| Formula | Symmetry | Case | Method | Remark | Energy of formation [eV] |
|---|---|---|---|---|---|
| orthorhombic Ba3PtAs4 (barium platinum arsenide) | Immm | neutral vacant Ba site (Va_Ba) (8-fold site), vs. pure elements, 40 atoms/cell | optB88-vdW | doubtful | 3.70 |
| triclinic MgSc3N (magnesium scandium nitride) | P1 | neutral vacant Sc site (Va_Sc) (site 3 of 6), vs. pure elements, 30 atoms/cell | DFT (LDA) | doubtful: it includes the strain energy of another functional's geometry | 1.69 |
| trigonal Sn3Br2I4 | P-3m1 | neutral vacant I site (Va_I) (site 2 of 2), vs. pure elements, 36 atoms/cell | MACE-MPA-0 (machine-learned potential) | doubtful: it includes the strain energy of another functional's geometry | 2.00 |
| cubic Sc3ZnO (scandium zinc oxide) | Pm-3m | neutral vacant O site (Va_O), vs. pure elements, 40 atoms/cell | SevenNet-0 (machine-learned potential) | - | 6.63 |